Calculated properties

According to r²SCAN, an O atom (bonded to 1 In, 1 Ga and 2 Zn; 3.90 Å from the defect) at interstitial H (charge -1; as a hydroxyl; nearest metals Zn at 2.6 Å, Ga at 2.7 Å, In at 2.7 Å, In at 2.7 Å and Zn at 3.1 Å) in amorphous 2:1:1 indium-gallium-zinc oxide (remark: not checked against measurements; a learned potential made the glass; it may ionize in a larger cell; metals trap two of the electrons, and in HSE06 such forms are almost never as stable as charge +1; without the cell's charged background, about 0.2 eV higher per unit of positive charge; with the core hole its sign may differ) has an initial-state chemical shift of the O 1s binding energy from its mean in the defect-free film of -0.24 eV and an initial-state O 1s core-level binding energy shift relative to the same atom in the defect-free structure of 0.04 eV.

According to r2SCAN on rescaled RPBE geometries, S_i migration in cobalt in Fm-3m, cubic (spin-polarized, FM order) (remark: not checked against measurements; this functional tends to overestimate metals' moments) has a 3D migration energy barrier E_m without zero-point correction of 1.05 eV and a 3D diffusion barrier with RPBE zero-point correction of 1.03 eV.

At the PBEsol on HSE06 geometries level, lanthanum incorporated on the zirconium sublattice paired with yttrium incorporated on the zirconium sublattice in m-zirconia (charge -1, spin 1/2, about C1 symmetry, nucleus: La with 7 O at 2.26 to 2.45 Å, part of the defect, 2.31 Å from the atom with the most spin) (remark: this charge is never the stable one) shows a spin-up minus spin-down electron count in the atom's Voronoi cell of 0.035 electrons.

At the PBEsol on HSE06 geometries level, C on Si's site next to Zr on Si's site in alpha-quartz SiO2 in P3221 (charge -1, spin 1/2, about C1 symmetry, nucleus: O with 1 C at 1.38 Å and 1 Si at 1.63 Å, 1.38 Å from the atom with the most spin) (remark: a lower, rearranged state exists) shows a ¹⁷O A_iso of -14.3 MHz, an anisotropic ¹⁷O hyperfine coupling constant b (A∥ = a + 2b) of -17.1 MHz, a nuclear quadrupole coupling constant of ¹⁷O of -8.02 MHz and a spin-up minus spin-down electron count in the atom's Voronoi cell of 0.098 electrons.

According to HISS, B on C's site next to a vacancy of Si in 4H-SiC in P63mc (on the hexagonal site of C and the hexagonal site of Si, net spin 0 μB at charge +1 and 1 μB at charge 0) (remark: one charge is never the lowest (negative U); the same atoms are lower as another defect; the spin is unsure; it has rearranged away from the named sites; the carrier changes its orbital on the way; from an extrapolated curve; such barriers missed their lab check, and real ones can be far lower) has a classical electron trapping barrier from configuration-coordinate potential energy curves, defect charge +1 before capture of 0.11 eV.

At the binary-encounter-Bethe (BEB) theory on G0W0 levels//ωB97X-D3(BJ) level, gaseous Mo(SiMe3)F5 (name: pentafluoro(trimethylsilyl)molybdenum) (remark: not checked against measurements) shows a total cross section for ionization by electron impact at 10 eV of 0.0164 Å², a total cross section for ionization by electron impact at 12 eV of 0.227 Å², a total cross section for ionization by electron impact at 15 eV of 1.28 Å², a total cross section for ionization by electron impact at 20 eV of 5.62 Å², a total cross section for ionization by electron impact at 30 eV of 12.7 Å² and a total cross section for ionization by electron impact at 50 eV of 19.4 Å².

According to one-shot HSE06 on r2SCAN+rVV10 orbitals and geometries, a vacuum-separated Hf0.5Zr0.5O2 (001) slab containing 6 cation layers and constructed from the monoclinic structure (space group P21/c) (Hf and Zr in alternate planes, 2×1 cell, bare, doped with 1 N for O and 1 F for O per 53 Å² cell, dopants in the second cation layer at the face with the lower vacuum level before doping) (remark: the same calculation in r2SCAN+rVV10 missed its lab check) has a dopant E_seg vs. mid-film position (favorable if negative) of -0.011 eV per N.

At the HSE06 on r2SCAN geometries level, an In atom (bonded to 6 O; 3.62 Å from the defect) at an O vacancy (charge 0; the missing O was bonded to 3 In and 1 Ga; nearest metals In at 1.5 Å, Ga at 1.8 Å, In at 2.3 Å, In at 2.4 Å and Zn at 3.0 Å) in amorphous 3:1:2 indium-gallium-zinc oxide (remark: such values missed their lab check, which had only other elements; a learned potential made the glass; it may ionize in a larger cell) shows a quadrupole coupling constant C_Q of ¹¹⁵In of 236 MHz.